DFT results

When hexagonal Nb3AlC2 [P63/mmc, #194] (under uniaxial strain of -1.5% in the [0001] direction, other dimensions fixed) is calculated with DFT-PBEsol, the density of states N(E) averaged over approximately EF ± 0.4 eV is 0.294 states/eV per atom, the E_strain is 3.345 meV per atom and the applied uniaxial stress (σ > 0 for tension) is -5.487 GPa. When HfSiC2 [P3m1] (on the lattice of GeSiC2) is calculated with DFT (r2SCAN), the density of states N(E) averaged over approximately EF ± 0.4 eV is 0.341 states/eV per atom. When monoclinic Nb2W2Se7Te [Cm, #8] (-3% (100) biaxial strain) is calculated with PBE+D3(BJ) (remark: doubtful), the density of states N(E) averaged over approximately EF ± 0.4 eV is 0.509 states/eV per atom. We ran DFT-PBEsol on tetragonal MnFe3Ni12 [P4/mmm, #123] (+0.8% (001) biaxial strain) and found that its density of states N(E) averaged over approximately EF ± 0.4 eV is 0.843 states/eV per atom, its spin polarization near the Fermi level is -39.04 %, its largest single-site spin moment (m_max) is 3.156 μB, its E_strain is 1.193 meV per atom and its mean in-plane stress (negative in compression) is 2.227 GPa. When NbWS3Te [Pm] (+1% biaxial strain in the (001) plane, other dimensions held) is calculated with PBE+D3(BJ) (remark: doubtful), the density of states N(E) averaged over approximately EF ± 0.4 eV is 0.479 states/eV per atom. We ran rev-vdW-DF2 on trigonal SnWS2Se2 [P3m1, #156] and found that its density of states N(E) averaged over approximately EF ± 0.4 eV is 0.253 states/eV per atom. When monoclinic ZrTi2SnS8 [C2/m, #12] (+1.5% axial strain in the [100] direction) is calculated with PBE+D3(BJ), the density of states N(E) averaged over approximately EF ± 0.4 eV is 0.150 states/eV per atom, the E_strain is 0.367 meV per atom and the applied uniaxial stress (σ > 0 for tension) is 0.512 GPa. We ran AM05 on Ru2P [Pnma] and found that its density of states N(E) averaged over approximately EF ± 0.4 eV is 0.899 states/eV per atom. When Hf6TaC7 [R-3m] is calculated with PW91, the density of states N(E) averaged over approximately EF ± 0.4 eV is 0.191 states/eV per atom. We ran optB86b-vdW on rhombohedral ordered Hf0.75Zr0.25Mo2 [R3m, #160] and found that its density of states N(E) averaged over approximately EF ± 0.4 eV is 0.601 states/eV per atom. We ran DFT-PBEsol on hexagonal ordered CuS0.5Se0.5 [P-6m2, #187] and found that its density of states N(E) averaged over approximately EF ± 0.4 eV is 0.354 states/eV per atom. When trigonal Cu2CdSnO4 [P312, #149] (+1% (10-10) biaxial strain) is calculated with DFT (LDA), the density of states N(E) averaged over approximately EF ± 0.4 eV is 0.186 states/eV per atom. When α-Ta5Si3 [I4/mcm] (+0.5% biaxial strain in the (001) plane) is calculated with DFT-PBE, the density of states N(E) averaged over approximately EF ± 0.4 eV is 0.355 states/eV per atom. We ran DFT-PBE on orthorhombic ZrNbTi2O8 [C222, #21] (+0.8% (010) biaxial strain) (remark: doubtful: the average over energy may be far from the value at the Fermi level itself, and can even change the other way) and found that its density of states N(E) averaged over approximately EF ± 0.4 eV is 0.351 states/eV per atom. When trigonal AuCu2Bi3 [P-3m1, #164] (using the AuCu2Sn3 cell parameters) is calculated with LAK, the density of states N(E) averaged over approximately EF ± 0.4 eV is 0.392 states/eV per atom. We ran DFT-PBEsol on Zr2TiMoSi8 [P2] (+2% uniaxial strain along [100]) and found that its density of states N(E) averaged over approximately EF ± 0.4 eV is 0.342 states/eV per atom.